Calculated properties

1. clean amorphous Al$_{2}$O$_{3}$ surface, ligand transfer O* + NbF5 → O-NbF4* + F*, which hands F to a top Al atom (originally bonded to 3 O), 1.11 nm² cell: r2SCAN+rVV10 (remark: one patch of a glass that a learned potential made) QTAIM charge of the reacting O atom in the transition state -1.39 e, QTAIM charge of the reacting Al atom in the transition state 2.59 e, QTAIM charge of the reacting Nb atom in the transition state 3.03 e, QTAIM charge of the reacting F atom in the transition state -0.89 e
2. GaN, $\mathrm{W_{i}}$ center, in the lowest form on its migration path: r²SCAN (remark: not checked against measurements) ΔV$_{rel}$ (q = +3, E$_{F}$ = E$_{V}$) 22.1 Å^3, trace of the relaxation volume tensor for q = +3, E$_{F}$ at the CBM 39.2 Å^3
3. free-standing wz-ZnO(10$\bar{1}$0) (bulk space group P6_3mc, thickness of 6 cation layers), 2×1 cell, with 1 NH3 taken up on each face per 34 Å² cell: r2SCAN+rVV10 (remark: not checked against measurements) longitudinal surface stress along the 6.46 Å edge of the surface cell (negative if compressive) -0.58 N/m, in-plane surface stress normal to the 6.46 Å lattice vector (positive = tensile) -0.37 N/m, absolute off-diagonal component of the surface stress tensor, with one axis along the 6.46 Å cell edge 0.00 N/m
4. gas-phase ion-pair formation e⁻ + LaHEt2 → LaEt2⁺ + H⁻ + e⁻: CCSD(T)//ωB97X-D3(BJ) (remark: not checked against measurements) thermochemical onset at 0 K 6.91 eV
5. gas-phase dissociative electron attachment e⁻ + AlCl2(NEtMe) → AlCl(NEtMe) + Cl⁻: CCSD(T)//ωB97X-D3(BJ) (remark: not checked against measurements) thermochemical onset at 0 K 1.59 eV
6. Si, $\mathrm{Al_{Si}}$-$\mathrm{Ga_{Si}}$ associate, charge -1, spin 1/2, about C3v symmetry, nucleus: Si with 4 Si at 2.35 to 2.36 Å, 5.83 Å from the atom with the most spin, mean of 3 alike: HSE (remark: the isotropic part lacks core polarization) ²⁹Si Fermi contact term -9.23 MHz, anisotropic ²⁹Si hyperfine constant b (A∥ = a + 2b) -1.74 MHz
7. clean (110) surface of tungsten, H2O adsorbed on a full inhibitor layer of chlorotrimethylsilane (bound by SiMe3Cl → SiC3H9* + Cl*; 2.0 per nm²), 1.48 nm² cell: transition-state theory on optB88-vdW//r2SCAN+rVV10 (remark: r2SCAN+rVV10 missed its lab check on layers' densities and losses; includes a rearrangement of the surface) Arrhenius activation energy for molecular desorption (250 °C) 0.46 eV, log10 of the first-order rate constant for molecular desorption in s⁻¹ at 150 °C 10.5, log10 of the first-order rate constant for molecular desorption in s⁻¹ at 250 °C 11.5, log10 of the first-order rate constant for molecular desorption in s⁻¹ at 350 °C 12.2, log10 of the first-order rate constant for molecular desorption in s⁻¹ at 450 °C 12.7
8. aniline adsorbed on bare RuAl(110), coverage 1.00 per nm², intact: vdW-DF2 shortest bond from adsorbate N to surface Ru 2.42 Å
9. 4H-SiC [P63mc], Au migration by the interstitial mechanism, path: the lowest for long-range travel within one plane, charge +1: r²SCAN (remark: a rival form or path lies close; not checked against measurements) volume of migration, defined as +∂E$_{m}$/∂p 2.6 Å^3, strain derivative of the migration barrier for biaxial strain in the (001) plane (tensile positive) -144 meV/%, minimum strain derivative of the migration barrier over orientations, uniaxial stress along [100] (tensile strain positive) -113 meV/%, maximum strain derivative of the migration barrier over orientations, uniaxial stress along [100] (tensile strain positive) 40 meV/%
10. P21/c monoclinic ZrO$_{2}$ with 6.25% Y and 6.25% Ga cation-site substitution and 3.12% compensating O-site vacancies, stress-free, one quasi-random Zr28Y2Ga2O62 cell: GGA-PBEsol (remark: not checked against measurements) average high-frequency dielectric constant ε$_{∞}$ 5.12
11. InGaZnO$_{4}$ (amorphous, low density, 4.75 g/cm³), O atom (bonded to 1 In, 1 Ga and 1 Zn; 2.69 Å from the defect) at interstitial H (charge -1; as a hydroxyl; nearest metals Zn at 2.4 Å, Zn at 2.4 Å, Zn at 2.5 Å, Zn at 2.5 Å and Ga at 2.6 Å): r²SCAN (remark: not checked against measurements; a learned potential made the glass; it may ionize in a larger cell; metals trap two of the electrons, and in HSE06 such forms are almost never as stable as charge +1; without the cell's charged background, about 0.2 eV higher per unit of positive charge; with the core hole its sign may differ) initial-state chemical shift of the O 1s binding energy from its mean in the defect-free film -0.66 eV, initial-state ΔBE(O 1s) vs. the same atom without the defect -0.37 eV
12. low-cristobalite SiO$_{2}$ (101) facet terminated by single silanols at 4.9/nm², Zr atom (in C9H17N2O3Zr; bonded to 2 N and 5 C, and to O of the surface) of the adsorbed product of the step O-Zr(C5H5)(NMe2)2* + O3 → O-Zr(C5H5)(NMe2)(NMeCH2-OOOH)* (earlier: ZrCp(NMe2)3 binds at O-H and loses NMe2 as HNMe2), coverage 0.61 per nm²: PBEsol ΔSCF on r2SCAN+rVV10 geometries (remark: its lab check passed, but had no case like this; its calibration, in a metal, may not carry over; the product may have lower forms; less sure for a transition metal in a compound) Zr 3d5/2 BE (vs. E$_{vac}$ of the adsorbate-free surface, one-point calibration to experiment) 186.50 eV
13. one NO molecule on free-standing monolayer h-BN with a triangular nine-atom hole (six B and three N) whose 9 rim atoms each carry one H: RPBE-D3(0) on r2SCAN+rVV10 geometries (remark: r2SCAN+rVV10 missed its lab check on the few such cases measured) adsorption energy (in its physisorption well on the way out, negative if bound) -0.230 eV, adsorption energy (in its physisorption well on the way in, negative if bound) -0.181 eV
14. germanium dangling bond with two Si back-bonds and one Ge back-bond near the SiO$_{2}$/Si$_{0.5}$Ge$_{0.5}$(001) interface, Si$_{0.5}$Ge$_{0.5}$ relaxed, 1.4 Å into the Si0.5Ge0.5 from interface 1: HSE (remark: one site in one model) net magnetic moment (spin only) in charge state -1 0.00 Bohr magnetons, shortest interatomic distance from the Ge atom to a bonded neighbour, Si, charge state -1 2.409 Å, intrinsic atomic orbital (IAO) partial charge of Ge in charge state -1 -0.23 e
15. MoF$_{4}$* on Si-terminated Mo$_{3}$Si(110): r2SCAN+rVV10//rev-vdW-DF2 (remark: the same calculation in rev-vdW-DF2 missed its lab check on binding energies; a bond is so stretched that an adsorbate may be little more than its pieces) ΔG$_{ads}$ (harmonic approximation, 200 °C, 10 Pa) -1.81 eV, ΔG$_{ads}$ (harmonic approximation, 300 °C, 10 Pa) -1.51 eV, ΔG$_{ads}$ (harmonic approximation, 400 °C, 10 Pa) -1.21 eV
16. clean AlAs(110), band of the rock of CH3 bonded to C (the 2nd highest in wavenumber of 3 such; 2 modes per cell) at the reacting site after the step AsH2C(CH3)3(g) → AsHC(CH3)3* + H* (at two bonded surface atoms (bare Al and bare As)), 1.4 nm² cell: GGA-PBEsol (remark: the product may have lower forms) harmonic band position averaged over modes with intensities as weights 997 cm⁻¹